Q: What does HSE06 ΔSCF give for an O atom (bonded to 1 H at 0.97 Å, 1 Zn at 2.04 Å and 2 In at 2.27 to 2.36 Å; bonded to the added H; 7.0 Å into the amorphous InGaZnO4 from the interface) at an O vacancy with added 2 H (charge +4; 6.3 Å into the amorphous InGaZnO4 from the interface) in a stack of amorphous Al2O3 on an amorphous InGaZnO4 substrate (remark: atoms' shifts narrowly missed their lab check; one small model of the interface; includes a wider rearrangement of the stack; an unsure alignment; the passivant doesn't stay bonded at the defect)?
A: The O 1s binding energy shift with respect to the same atom without the defect is 2.19 eV.

Q: What does r²SCAN ΔSCF give for an O atom (neighbours In at 2.14 Å (which has 5 O), In at 2.14 Å (6 O), In at 2.23 Å (6 O), In at 2.30 Å (6 O)) in amorphous InZnO_x (In/Zn = 5/1) (non-defective cell, melt-quench realization 6) (remark: not checked against measurements; a learned potential made the glass)?
A: The O 1s XPS binding energy shift vs. the mean over O atoms in the defect-free film is -0.08 eV.